Relaxed structures from a DFT study of these cases:
- an N vacancy with added H near the interface of SiO2 on the polar faces of GaN
- an N vacancy near the interface of SiO2 on the polar faces of GaN

They can include metastable forms and reference structures, such as a clean host or a free molecule. Learned potentials proposed many of the starting structures, and made any amorphous part.

A periodic cell (Ga79H7N74O73Si33), relaxed in r2SCAN:
266
Lattice="11.4786 0 0 -0.4415 11.4701 0 0.483 -0.349 25.1699" pbc="T T T"
N 2.307 8.869 0.431
N 8.465 7.231 0.5
N 4.597 11.137 0.601
N 9.389 4.205 0.688
N 6.253 4.904 0.736
N 3.227 5.753 0.712
N 0.13 6.499 0.698
N 5.409 8.033 0.673
N 1.895 0.488 0.844
N 1.018 3.49 0.845
N 10.719 9.598 0.803
N 7.726 10.392 0.828
N 10.322 1.213 0.896
N 7.199 1.951 0.887
N 4.114 2.747 0.967
Ga 8.02 5.456 1.247
Ga 10.274 7.767 1.217
Ga 4.075 9.37 1.214
Ga 11.131 4.762 1.349
Ga 1.888 7.082 1.262
Ga 7.192 8.586 1.293
Ga 1.038 10.115 1.312
Ga 6.76 0.141 1.381
Ga 3.723 0.907 1.354
Ga 8.98 2.452 1.422
Ga 2.767 4.019 1.444
Ga 5.002 6.225 1.363
Ga 0.569 1.728 1.501
Ga 5.884 3.21 1.52
Ga 9.46 10.915 1.484
N 8.068 5.525 3.239
N 1.908 7.061 3.249
N 10.287 7.809 3.198
N 7.176 8.58 3.236
N 4.094 9.335 3.217
N 6.75 0.148 3.34
N 3.683 0.913 3.334
N 11.155 4.744 3.307
N 4.992 6.274 3.306
N 1.034 10.095 3.274
N 0.586 1.702 3.423
N 8.952 2.455 3.375
N 5.871 3.215 3.435
N 2.768 3.998 3.378
N 9.423 10.869 3.407
Ga 8.527 7.328 3.831
Ga 9.387 4.254 3.929
Ga 0.127 6.54 3.898
Ga 5.418 8.067 3.914
Ga 2.352 8.832 3.93
Ga 10.754 9.568 3.934
Ga 1.917 0.4 3.969
Ga 10.289 1.193 4.025
Ga 7.192 1.923 4.011
Ga 4.088 2.7 4.011
Ga 1 3.498 4.011
Ga 6.321 5.019 3.962
Ga 3.226 5.788 3.96
Ga 7.637 10.344 3.958
Ga 4.545 11.096 3.96
N 8.545 7.398 5.753
N 1.899 0.4 5.923
N 7.172 1.928 5.946
N 0.986 3.484 5.948
N 9.37 4.257 5.888
N 6.344 5.02 5.929
N 3.255 5.767 5.911
N 0.131 6.526 5.878
N 5.438 8.048 5.892
N 2.356 8.83 5.895
N 10.765 9.589 5.888
N 7.638 10.353 5.915
N 4.545 11.092 5.926
N 10.281 1.188 5.972
N 4.085 2.71 5.96
Ga 8.114 5.626 6.362
Ga 1.918 7.035 6.514
Ga 10.291 7.821 6.506
Ga 7.2 8.571 6.533
Ga 9.42 10.838 6.542
Ga 6.753 0.139 6.569
Ga 3.657 0.903 6.564
Ga 0.591 1.685 6.577
Ga 8.928 2.471 6.556
Ga 5.869 3.229 6.58
Ga 2.749 4.001 6.574
Ga 11.122 4.742 6.567
Ga 5.018 6.267 6.606
Ga 4.121 9.306 6.575
Ga 1.03 10.094 6.575
H 8.352 6.146 7.887
N 1.946 7.004 8.443
N 6.752 0.099 8.525
N 3.635 0.875 8.514
N 0.592 1.662 8.535
N 8.891 2.42 8.481
N 5.813 3.176 8.515
N 2.682 3.996 8.516
N 10.997 4.705 8.514
N 10.298 7.809 8.47
N 7.202 8.542 8.51
N 9.437 10.8 8.495
N 5.094 6.19 8.571
N 4.138 9.269 8.55
N 1.028 10.078 8.554
Ga 10.256 1.167 9.032
Ga 0.155 6.485 9.006
Ga 7.134 1.905 9.148
Ga 4.024 2.708 9.083
Ga 2.338 8.763 9.145
Ga 4.534 11.095 9.13
Ga 1.901 0.387 9.233
Ga 0.91 3.467 9.2
Ga 3.266 5.735 9.193
Ga 8.555 7.353 9.172
Ga 5.478 7.972 9.217
Ga 10.763 9.548 9.212
Ga 7.676 10.331 9.167
Ga 9.132 4.204 9.254
Ga 6.437 4.86 9.353
N 10.223 1.153 10.913
N 0.225 6.487 10.871
N 3.978 2.72 10.968
N 7.111 1.914 11.1
N 3.232 5.739 11.114
N 8.509 7.215 11.129
N 2.371 8.77 11.094
N 7.739 10.327 11.113
N 4.525 11.114 11.114
N 0.898 3.41 11.223
N 9.364 4.151 11.194
N 5.487 8.011 11.235
N 10.786 9.456 11.248
N 1.915 0.377 11.293
N 6.184 4.895 11.386
Ga 4.129 9.302 11.486
Ga 11.105 4.818 11.638
Ga 6.791 0.116 11.71
Ga 3.735 1.007 11.749
Ga 0.428 1.555 11.705
Ga 8.904 2.36 11.719
Ga 10.352 7.561 11.676
Ga 9.533 10.873 11.695
Ga 5.703 3.068 11.785
Ga 2.718 3.971 11.802
Ga 7.997 5.4 11.814
Ga 1.895 6.969 11.787
Ga 7.268 8.576 11.881
Ga 1.091 10.003 11.921
Ga 4.904 6.23 12.005
O 10.628 6.078 13.072
O 10.926 0.273 13.209
O 4.868 1.991 13.235
H 2.733 3.919 13.329
H 1.69 6.912 13.298
O 6.198 11.228 13.444
O 8.873 1.904 13.471
O 8.171 5.39 13.609
O 7.439 8.884 13.676
O 1.462 9.747 13.667
O 4.777 6.42 13.822
Si 9.797 0.869 14.285
Si 9.614 5.595 14.265
Si 7.073 10.29 14.414
Si 4.957 2.39 14.833
O 8.483 11.06 14.798
O 6.043 3.62 14.882
O 10.143 4.22 14.914
O 3.1 8.056 14.988
Si 2.364 9.493 14.963
O 3.545 10.622 14.957
Si 3.907 6.667 15.158
O 2.822 5.45 15.338
O 9.661 6.798 15.345
O 3.508 2.87 15.366
O 10.564 1.653 15.475
O 5.457 1.163 15.75
O 0.974 3.472 15.671
O 6.084 10.171 15.71
Si 10.881 3.186 15.916
Si 2.485 3.988 15.942
Si 4.74 11.044 15.977
O 7.367 5.83 16.064
Si 6.764 4.304 16.171
O 1.504 9.63 16.311
Si 8.52 6.93 16.47
O 4.772 6.776 16.567
O 7.89 3.28 16.704
O 8.175 8.508 16.662
O 10.469 9.892 16.859
O 5.607 4.426 17.307
O 10.338 3.358 17.452
O 2.594 4.081 17.53
Si 0.462 9.617 17.515
Si 8.992 9.652 17.49
O 4.23 10.788 17.49
O 8.057 10.959 17.683
Si 5.254 5.914 17.875
O 9.104 6.474 17.907
Si 8.814 3.194 18.042
O 0.507 8.183 18.292
O 0.87 10.812 18.55
O 6.582 6.404 18.717
O 8.579 1.807 18.819
Si 2.715 4.854 18.925
O 4.041 5.793 18.93
Si 4.852 -0.169 19.016
Si 7.98 0.318 18.993
O 9.357 9.203 19.012
O 8.348 4.346 19.096
Si 8.119 5.954 19.086
O 6.389 0.307 19.152
O 1.432 5.806 19.184
O 3.946 1.159 19.261
Si 0.975 7.308 19.578
O 2.856 3.655 19.979
O 4.005 10.06 20.004
Si 1.164 -0.14 20.085
O 2.261 8.042 20.226
O 1.624 1.394 20.323
Si 3.102 2.096 20.293
O 8.114 11.076 20.34
Si 9.403 10.108 20.365
O 8.584 6.602 20.483
O 10.663 11.108 20.509
O 11.219 7.149 20.638
Si 2.855 9.373 20.932
O 1.651 10.445 21.063
Si 9.761 7.367 21.296
O 9.45 8.949 21.476
O 3.971 2.194 21.651
O 5.345 0.041 22.328
O 3.248 8.928 22.453
Si 4.842 1.486 22.794
O 9.675 6.768 22.826
O 5.731 8.971 23.395
O 4.927 4.473 23.502
O 11.072 4.6 23.524
O 2.336 5.048 23.549
O 1.126 7.663 23.501
O 6.064 2.245 23.554
O 9.787 2.239 23.607
O 8.372 4.425 23.623
O 6.981 6.576 23.643
O 1.133 1.202 23.719
O 7.791 -0.231 23.782
O 4.281 6.915 23.788
Si 2.299 8.712 23.77
O 8.32 8.653 23.829
Ga 5.605 10.71 23.773
O 9.919 10.669 23.804
O 3.709 1.061 23.946
Ga 0.773 5.909 23.909
Si 8.534 7.068 23.933
O 1.666 10.217 23.868
Si 9.802 3.78 24.032
Ga 6.613 4.011 23.954
Ga 10.869 0.908 24.09
Si 3.783 5.388 24.083
Si 5.738 7.569 24.072
Si 8.452 10.192 24.227
Si 2.326 0.298 24.253
H 7.647 1.568 25.03
H 1.518 3.085 24.992
H 11.15 9.383 24.958
H 4.666 2.421 25.121

A periodic cell (Ga79H7N74O73Si33), relaxed in r2SCAN:
266
Lattice="11.4786 0 0 -0.4415 11.4701 0 0.483 -0.349 25.1699" pbc="T T T"
N 2.322 8.84 0.436
N 8.478 7.193 0.505
N 4.61 11.106 0.609
N 9.403 4.171 0.689
N 6.27 4.874 0.743
N 3.247 5.725 0.721
N 0.139 6.476 0.709
N 5.429 8.001 0.694
N 1.91 0.452 0.847
N 1.038 3.455 0.834
N 10.728 9.552 0.823
N 7.736 10.346 0.847
N 10.335 1.174 0.894
N 7.206 1.917 0.893
N 4.137 2.714 0.971
Ga 4.091 9.339 1.223
Ga 11.151 4.729 1.34
Ga 8.036 5.423 1.263
Ga 1.901 7.053 1.265
Ga 10.27 7.724 1.253
Ga 7.218 8.537 1.332
Ga 1.046 10.08 1.317
Ga 6.774 0.105 1.391
Ga 3.738 0.877 1.357
Ga 8.992 2.414 1.415
Ga 2.787 3.986 1.436
Ga 5.022 6.191 1.385
Ga 0.582 1.695 1.492
Ga 5.903 3.187 1.538
Ga 9.473 10.877 1.491
N 8.086 5.478 3.245
N 1.921 7.036 3.248
N 10.264 7.76 3.243
N 4.109 9.308 3.224
N 3.698 0.887 3.338
N 11.185 4.712 3.29
N 5.017 6.24 3.33
N 7.209 8.518 3.288
N 1.036 10.059 3.281
N 6.767 0.108 3.35
N 0.601 1.665 3.41
N 8.964 2.407 3.362
N 2.794 3.967 3.368
N 9.433 10.826 3.414
N 5.893 3.196 3.452
Ga 9.412 4.212 3.913
Ga 0.138 6.51 3.892
Ga 5.43 8.038 3.931
Ga 2.364 8.806 3.93
Ga 10.756 9.522 3.947
Ga 1.929 0.367 3.962
Ga 10.305 1.152 4.01
Ga 7.206 1.892 4.009
Ga 4.111 2.676 4.014
Ga 1.026 3.461 3.982
Ga 6.363 4.995 4.02
Ga 3.239 5.76 3.952
Ga 8.524 7.232 3.951
Ga 7.651 10.3 3.973
Ga 4.558 11.07 3.965
N 9.454 4.172 5.824
N 1.913 0.367 5.918
N 7.18 1.907 5.947
N 1.041 3.437 5.911
N 3.251 5.753 5.9
N 0.141 6.514 5.867
N 8.516 7.229 5.918
N 5.433 8.038 5.907
N 2.362 8.819 5.893
N 10.756 9.532 5.906
N 7.642 10.302 5.932
N 4.555 11.08 5.93
N 10.307 1.127 5.955
N 4.113 2.693 5.97
N 6.383 5.011 5.984
Ga 8.963 2.421 6.499
Ga 11.191 4.708 6.491
Ga 1.917 7.029 6.497
Ga 10.265 7.766 6.537
Ga 9.423 10.796 6.544
Ga 6.764 0.121 6.569
Ga 3.667 0.891 6.556
Ga 0.608 1.657 6.551
Ga 5.892 3.236 6.58
Ga 2.774 3.985 6.56
Ga 5.012 6.255 6.584
Ga 7.202 8.513 6.565
Ga 4.12 9.302 6.577
Ga 1.022 10.068 6.57
Ga 8.209 5.412 6.71
N 8.915 2.443 8.427
N 11.179 4.709 8.435
N 1.887 7.062 8.427
N 6.748 0.159 8.53
N 3.639 0.909 8.512
N 0.6 1.659 8.508
N 5.854 3.293 8.546
N 2.713 4.007 8.505
N 4.901 6.294 8.549
N 10.2 7.783 8.507
N 7.162 8.568 8.54
N 9.421 10.804 8.498
N 4.109 9.323 8.556
N 0.996 10.087 8.552
Ga 9.301 4.32 8.878
Ga 10.259 1.181 8.996
Ga 0.124 6.517 8.984
Ga 7.165 1.977 9.134
Ga 4.038 2.73 9.084
Ga 2.315 8.8 9.146
Ga 4.534 11.137 9.132
Ga 1.893 0.396 9.223
Ga 0.962 3.447 9.173
Ga 3.136 5.783 9.187
Ga 5.426 8.03 9.226
Ga 10.729 9.543 9.216
Ga 7.654 10.365 9.167
Ga 8.46 7.372 9.295
Ga 6.037 5.016 9.427
H 7.352 6.016 9.405
N 10.197 1.202 10.871
N 9.259 4.277 10.896
N 0.188 6.542 10.85
N 3.948 2.763 10.969
N 7.088 1.975 11.084
N 3.176 5.775 11.12
N 2.344 8.808 11.096
N 7.71 10.38 11.119
N 4.508 11.159 11.117
N 0.846 3.44 11.194
N 1.894 0.416 11.277
N 8.494 7.309 11.252
N 5.453 8.053 11.256
N 10.766 9.503 11.259
N 6.113 4.939 11.396
Ga 11.023 4.851 11.513
Ga 4.097 9.35 11.492
Ga 8.894 2.474 11.59
Ga 6.775 0.178 11.698
Ga 3.705 1.044 11.74
Ga 0.394 1.585 11.701
Ga 10.339 7.609 11.703
Ga 9.509 10.931 11.671
Ga 5.671 3.097 11.801
Ga 2.661 4.003 11.802
Ga 7.957 5.462 11.76
Ga 1.843 7.01 11.792
Ga 7.231 8.648 11.924
Ga 1.07 10.051 11.92
Ga 4.839 6.288 12.032
O 10.601 6.006 13.027
O 10.955 0.375 13.168
O 4.835 2.036 13.237
H 2.673 3.94 13.328
H 1.622 6.98 13.302
O 6.618 -0.115 13.445
O 8.977 2.091 13.375
O 8.171 5.243 13.54
O 7.378 8.984 13.708
O 1.459 9.811 13.667
O 4.755 6.422 13.846
Si 9.813 1.001 14.218
Si 9.579 5.574 14.227
Si 7.056 10.416 14.407
O 8.479 11.198 14.707
Si 4.927 2.441 14.834
O 6.029 3.652 14.87
O 10.121 4.293 15.016
O 3.1 8.104 14.958
Si 2.363 9.541 14.958
O 3.55 10.663 14.957
Si 3.882 6.708 15.175
O 9.57 6.863 15.215
O 3.481 2.937 15.35
O 2.781 5.511 15.369
O 10.56 1.717 15.457
O 0.961 3.522 15.719
O 6.104 10.293 15.726
O 5.408 1.229 15.776
Si 10.873 3.229 15.96
Si 2.47 4.04 15.967
O 7.334 5.871 16.004
Si 4.725 11.105 15.991
Si 6.753 4.341 16.153
O 1.514 9.657 16.314
Si 8.494 6.967 16.408
O 4.746 6.825 16.581
O 7.884 3.327 16.699
O 8.173 8.543 16.657
O 10.482 9.893 16.859
O 5.601 4.47 17.293
O 10.329 3.351 17.497
Si 0.474 9.624 17.52
Si 9.006 9.666 17.495
O 4.208 10.811 17.493
O 2.623 4.102 17.552
O 8.092 10.989 17.683
O 9.1 6.47 17.827
Si 5.251 5.953 17.874
Si 8.791 3.219 18.049
O 0.524 8.18 18.282
O 0.877 10.809 18.567
O 6.593 6.453 18.682
O 8.535 1.836 18.826
Si 4.853 -0.164 19.023
Si 7.986 0.329 18.993
Si 2.737 4.868 18.951
O 4.059 5.815 18.952
Si 8.129 5.991 19.042
O 9.37 9.216 19.017
O 6.396 0.287 19.144
O 8.333 4.381 19.091
O 1.447 5.813 19.205
O 3.962 1.171 19.275
Si 0.985 7.318 19.581
O 2.882 3.665 20.001
O 4.012 10.063 20.008
Si 1.177 -0.133 20.1
O 2.266 8.059 20.227
O 1.635 1.405 20.325
Si 3.115 2.103 20.309
O 8.129 11.095 20.338
O 8.602 6.644 20.431
Si 9.412 10.12 20.373
O 10.677 11.113 20.526
O 11.226 7.171 20.637
Si 2.866 9.38 20.944
O 1.671 10.462 21.081
Si 9.764 7.379 21.289
O 9.451 8.959 21.483
O 3.978 2.179 21.671
O 5.369 0.021 22.332
O 3.264 8.918 22.457
Si 4.854 1.461 22.805
O 9.665 6.746 22.803
O 5.743 8.944 23.415
O 4.944 4.457 23.503
O 11.079 4.586 23.528
O 1.149 7.631 23.496
O 6.071 2.223 23.568
O 9.81 2.214 23.603
O 8.386 4.398 23.624
O 2.35 5.021 23.565
O 1.145 1.165 23.721
O 6.988 6.544 23.654
O 7.806 -0.263 23.802
O 4.291 6.896 23.803
O 8.329 8.618 23.836
Si 2.318 8.682 23.776
O 9.929 10.63 23.82
Ga 5.618 10.685 23.783
Ga 0.787 5.886 23.92
Si 8.544 7.033 23.936
O 1.669 10.181 23.876
O 3.723 1.02 23.951
Si 9.816 3.753 24.035
Ga 6.627 3.99 23.966
Ga 10.879 0.871 24.091
Si 3.8 5.365 24.093
Si 5.752 7.542 24.093
Si 8.462 10.153 24.244
Si 2.337 0.26 24.257
H 7.642 1.535 25.038
H 1.541 3.049 24.981
H 11.157 9.322 24.976
H 4.707 2.387 25.126

A periodic cell (Ga79H7N74O73Si33, charge -1, net moment 1 μB), relaxed in r2SCAN:
266
Lattice="11.4786 0 0 -0.4415 11.4701 0 0.483 -0.349 25.1699" pbc="T T T"
N 2.324 8.88 0.421
N 8.486 7.236 0.495
N 4.624 11.147 0.587
N 9.414 4.209 0.673
N 6.278 4.915 0.721
N 3.251 5.767 0.701
N 0.145 6.513 0.691
N 5.438 8.049 0.67
N 1.924 0.492 0.838
N 1.055 3.496 0.817
N 10.741 9.595 0.809
N 7.752 10.389 0.822
N 10.353 1.207 0.874
N 7.221 1.953 0.858
N 4.148 2.756 0.946
Ga 8.046 5.462 1.243
Ga 10.285 7.768 1.239
Ga 4.098 9.384 1.208
Ga 3.755 0.919 1.344
Ga 11.167 4.767 1.321
Ga 1.907 7.094 1.253
Ga 7.226 8.584 1.314
Ga 1.057 10.122 1.319
Ga 6.788 0.145 1.375
Ga 9.005 2.445 1.389
Ga 2.802 4.029 1.427
Ga 5.029 6.238 1.356
Ga 0.596 1.737 1.481
Ga 5.917 3.219 1.504
Ga 9.486 10.915 1.483
N 8.107 5.525 3.231
N 1.933 7.086 3.229
N 10.287 7.811 3.224
N 4.124 9.358 3.205
N 6.789 0.159 3.331
N 3.721 0.934 3.318
N 8.988 2.442 3.329
N 11.214 4.76 3.268
N 5.027 6.297 3.295
N 7.224 8.574 3.263
N 1.052 10.106 3.275
N 0.623 1.715 3.395
N 5.918 3.23 3.414
N 2.82 4.017 3.355
N 9.454 10.87 3.402
Ga 9.448 4.238 3.864
Ga 3.254 5.817 3.941
Ga 0.155 6.56 3.89
Ga 8.545 7.301 3.91
Ga 5.448 8.092 3.919
Ga 2.383 8.852 3.927
Ga 1.954 0.417 3.955
Ga 10.33 1.197 4.002
Ga 7.235 1.939 4.003
Ga 4.14 2.721 4
Ga 1.052 3.508 3.979
Ga 6.354 5.036 3.956
Ga 10.774 9.569 3.958
Ga 7.67 10.353 3.971
Ga 4.581 11.12 3.957
N 9.495 4.203 5.776
N 1.948 0.424 5.898
N 10.343 1.184 5.936
N 7.231 1.968 5.937
N 4.162 2.751 5.943
N 1.07 3.497 5.904
N 6.372 5.06 5.913
N 3.276 5.825 5.881
N 0.157 6.567 5.857
N 8.537 7.303 5.882
N 5.462 8.101 5.883
N 2.386 8.866 5.88
N 10.773 9.577 5.912
N 7.67 10.36 5.92
N 4.589 11.139 5.913
Ga 8.19 5.472 6.385
Ga 9.012 2.464 6.525
Ga 2.823 4.046 6.534
Ga 11.215 4.768 6.492
Ga 1.931 7.082 6.519
Ga 6.797 0.182 6.577
Ga 3.701 0.954 6.555
Ga 0.642 1.707 6.556
Ga 5.939 3.287 6.595
Ga 5.034 6.329 6.585
Ga 10.286 7.809 6.579
Ga 7.218 8.584 6.588
Ga 4.144 9.363 6.572
Ga 1.054 10.126 6.564
Ga 9.447 10.864 6.552
H 8.577 5.116 7.932
N 11.214 4.771 8.429
N 1.9 7.104 8.45
N 6.795 0.233 8.523
N 3.696 1.006 8.491
N 0.655 1.719 8.493
N 8.997 2.457 8.457
N 5.982 3.412 8.542
N 2.807 4.085 8.452
N 4.983 6.372 8.532
N 10.166 7.778 8.537
N 7.182 8.647 8.54
N 4.126 9.398 8.534
N 1.029 10.148 8.518
N 9.447 10.88 8.492
Ga 10.359 1.204 9.107
Ga 4.156 2.841 9.063
Ga 1.077 3.514 9.132
Ga 9.532 4.162 9.114
Ga 0.135 6.572 9.06
Ga 2.339 8.862 9.147
Ga 10.739 9.594 9.149
Ga 4.573 11.215 9.12
Ga 1.952 0.462 9.236
Ga 7.219 2.039 9.172
Ga 3.23 5.847 9.178
Ga 5.446 8.119 9.223
Ga 7.687 10.412 9.188
Ga 8.285 7.208 9.322
Ga 6.38 5.255 9.382
N 4.051 2.843 10.936
N 10.347 1.262 10.992
N 1.007 3.576 11.047
N 9.38 4.266 11.009
N 0.168 6.61 10.965
N 7.174 2.02 11.122
N 3.243 5.872 11.092
N 2.383 8.87 11.088
N 10.821 9.628 11.127
N 7.737 10.43 11.123
N 4.562 11.229 11.077
N 1.98 0.473 11.25
N 8.52 7.364 11.331
N 5.485 8.127 11.258
N 6.223 5.036 11.4
Ga 10.329 7.835 11.495
Ga 4.135 9.434 11.487
Ga 11.167 4.845 11.638
Ga 6.809 0.222 11.735
Ga 3.77 1.125 11.721
Ga 8.989 2.453 11.738
Ga 9.53 10.973 11.713
Ga 5.757 3.188 11.765
Ga 2.756 4.091 11.753
Ga 8.065 5.502 11.82
Ga 1.896 7.079 11.816
Ga 0.578 1.797 11.867
Ga 1.099 10.133 11.884
Ga 4.898 6.347 12.023
Ga 7.253 8.714 11.96
O 4.868 2.034 13.194
H 2.784 4.03 13.276
H 1.743 6.969 13.322
O 11.033 5.397 13.356
O 6.048 11.217 13.43
O 10.13 11.283 13.408
O 8.912 1.903 13.471
O 8.38 5.12 13.541
O 1.36 9.664 13.617
O 4.71 6.419 13.847
O 7.367 8.968 13.759
Si 9.767 5.311 14.328
Si 9.665 0.77 14.359
Si 6.899 10.343 14.485
Si 4.904 2.387 14.801
O 6.05 3.553 14.896
Si 2.244 9.462 14.932
O 3.362 10.653 14.932
O 3.054 8.064 15.047
O 8.142 11.232 15.052
Si 3.834 6.651 15.185
O 9.68 6.681 15.237
O 3.446 2.895 15.278
O 9.93 4.084 15.346
O 2.724 5.45 15.373
O 10.566 1.504 15.502
O 5.32 1.144 15.739
O 5.853 10.117 15.719
O 0.906 3.408 15.808
Si 2.423 3.961 15.945
O 7.384 5.712 16.015
Si 4.549 11.04 15.97
Si 10.84 2.993 16.08
Si 6.776 4.199 16.198
O 1.371 9.591 16.273
Si 8.559 6.804 16.388
O 4.723 6.711 16.589
O 8.174 8.377 16.623
O 7.832 3.14 16.806
O 10.373 9.876 16.902
O 5.6 4.362 17.31
O 2.675 4.002 17.526
Si 8.899 9.546 17.493
Si 0.381 9.604 17.512
O 4.027 10.793 17.482
O 10.317 3.025 17.642
O 7.92 10.813 17.741
O 9.118 6.341 17.846
Si 5.245 5.843 17.877
Si 8.757 3.03 18.14
O 0.459 8.181 18.317
O 0.825 10.804 18.532
O 6.595 6.331 18.69
O 8.427 1.676 18.946
Si 2.706 4.797 18.909
Si 4.709 -0.195 19.003
Si 7.852 0.175 19.047
O 4.056 5.702 18.97
Si 8.133 5.866 19.048
O 9.267 9.078 19.014
O 8.346 4.256 19.138
O 1.42 5.77 19.072
O 6.261 0.183 19.168
O 3.866 1.17 19.256
Si 0.954 7.245 19.545
O 2.721 3.615 20
O 3.844 10.057 20.002
Si 1.068 -0.204 20.079
O 2.248 7.933 20.23
Si 3.025 2.067 20.318
Si 9.328 10.013 20.345
O 1.581 1.299 20.404
O 8.596 6.539 20.442
O 7.986 10.906 20.383
O 10.539 11.086 20.421
O 11.223 7.036 20.626
Si 2.747 9.304 20.926
O 1.462 10.282 21.052
Si 9.766 7.29 21.27
O 9.494 8.877 21.466
O 3.942 2.187 21.646
O 5.361 0.047 22.31
O 3.217 8.913 22.439
Si 4.848 1.49 22.772
O 9.67 6.724 22.814
O 5.744 8.98 23.382
O 6.072 2.256 23.52
O 4.938 4.483 23.492
O 11.097 4.595 23.514
O 2.351 5.081 23.539
O 1.105 7.683 23.512
O 9.816 2.236 23.595
O 8.388 4.409 23.607
O 6.998 6.58 23.643
O 1.16 1.212 23.712
O 7.816 -0.232 23.775
O 4.307 6.929 23.784
Si 2.291 8.72 23.774
O 8.345 8.654 23.811
Ga 5.627 10.721 23.757
O 9.942 10.664 23.788
O 3.734 1.058 23.941
Ga 6.627 4.018 23.94
Ga 0.778 5.923 23.902
Si 8.553 7.07 23.928
O 1.674 10.23 23.862
Si 9.822 3.777 24.019
Ga 10.896 0.901 24.074
Si 3.802 5.406 24.075
Si 5.762 7.583 24.071
Si 8.476 10.19 24.221
Si 2.348 0.304 24.252
H 7.663 1.564 25.003
H 1.558 3.087 24.964
H 11.173 9.365 24.962
H 4.702 2.427 25.101
